When the (10-11) surface of Mn2AlC [P63/mmc] is calculated with r²SCAN, the surface energy γ is 1.8 J m-2. We ran r²SCAN+rVV10 on a (01-1)-oriented K3SbO surface [P-1] (remark: perhaps lowered by a distortion) and found that its surface energy γ is 0.4 J m-2. We ran r²SCAN on a (021)-oriented Zr24RuW7N48 surface [Cm] and found that its surface energy γ is 1.0 J m-2. When a (100)-oriented La2ZnP4 surface [P2_1] is calculated with r²SCAN, the surface energy γ is 0.7 J m-2. When the (10-10) surface of Ni2GeAs [P-6m2] (no spin) is calculated with DFT-LDA, the surface energy γ is 1.4 J m-2. We ran r²SCAN+rVV10 on a (001)-oriented ordered Mg0.8Zn0.2O surface [I4/m] and found that its surface energy γ is 1.2 J m-2. When a (101)-oriented Ti2GeSeS4 surface [P2_1/m] is calculated with r²SCAN, the surface energy γ is 0.1 J m-2. We ran r²SCAN on a (10-14)-oriented rhombohedral perovskite PrAlO3 surface and found that its surface energy γ is 1.6 J m-2. We ran r²SCAN on the (201) surface of ScNiSi [Pnma] (no spin) and found that its surface energy γ is 1.8 J m-2. We ran r²SCAN on a (010)-oriented α-Bi2Sn2O7 surface [Cc] and found that its surface energy γ is 1.1 J m-2. We ran r²SCAN on the (10-10) surface of TaGa3 [P6/mmm] and found that its surface energy γ is 0.9 J m-2. When a (001)-oriented Y3ZrPt12 surface [P4/mmm] is calculated with r²SCAN, the surface energy γ is 1.9 J m-2. When a (102)-oriented Tl4Sr3O5 surface [P2_1/m] is calculated with r²SCAN, the surface energy γ is 0.2 J m-2. When the (0001) surface of Ti3C2O2 [R-3m] is calculated with r²SCAN, the surface energy γ is 0.0 J m-2. When a (0001)-oriented K4HgCdTe2 surface [R-3m] is calculated with r²SCAN+rVV10, the surface energy γ is 0.3 J m-2. When a (0001)-oriented AlGeTe surface [R-3m] is calculated with r²SCAN+rVV10, the surface energy γ is 0.1 J m-2. When a (111)-oriented Be3Al4O9 surface [P-1] is calculated with r²SCAN, the surface energy γ is 1.6 J m-2. We ran r²SCAN on the (120) surface of Li2Cu2HgZnSnSiS8 [P2] and found that its surface energy γ is 0.5 J m-2. When a (101)-oriented LiAgGa2O4 surface [Pc] is calculated with r²SCAN, the surface energy γ is 1.1 J m-2. We ran r²SCAN+rVV10 on a (130)-oriented Mo2SiS6 surface [Cmm2] and found that its surface energy γ is 0.8 J m-2. We ran r²SCAN on a (011)-oriented Sc3Ni2Ga9 surface [Immm] (no spin) and found that its surface energy γ is 1.2 J m-2. When a (010)-oriented Cr3B2 surface [Cmmm] (no spin) is calculated with r²SCAN, the surface energy γ is 3.9 J m-2. When a (103)-oriented LuOF surface [P4/nmm] is calculated with r²SCAN, the surface energy γ is 1.1 J m-2. We ran r²SCAN on the (10-10) surface of AcWN3 [R3m] (remark: may be polar) and found that its surface energy γ is 1.5 J m-2. When a (010)-oriented LiSbO3 surface [Pnna] is calculated with r²SCAN, the surface energy γ is 1.3 J m-2. We ran r²SCAN+rVV10 on a (101)-oriented MoZn4In7Sn4Sb15Br surface [P1] and found that its surface energy γ is 0.6 J m-2. When a (111)-oriented ScHf3TiMoN6 surface [C2] is calculated with r²SCAN, the surface energy γ is 2.2 J m-2. When a (211)-oriented Cu2InO4 surface [I4_1/a] is calculated with r²SCAN+U+rVV10, the surface energy γ is 1.4 J m-2. We ran r²SCAN on a (10-10)-oriented Sc4Hf3ZrFe16 surface [R3m] and found that its surface energy γ is 2.4 J m-2. When the (100) surface of Zn5Ga16Si3As24 [P2] is calculated with r²SCAN, the surface energy γ is 0.7 J m-2. We ran r²SCAN on a (110)-oriented Mg4MnTaN6 surface [Cm] (remark: may be polar) and found that its surface energy γ is 1.8 J m-2. We ran r²SCAN+rVV10 on a (102)-oriented Na3Ba4AgTe4F4 surface [P-42m] and found that its surface energy γ is 0.6 J m-2.